Computed values

Q: What does r²SCAN give for Cd6SSe2Te3 [Cm]?
A: The calculated width of the largest electronic gap close to E<sub>F</sub> is 0.805 eV and the calculated electronic gap between occupied and empty levels is 0.805 eV.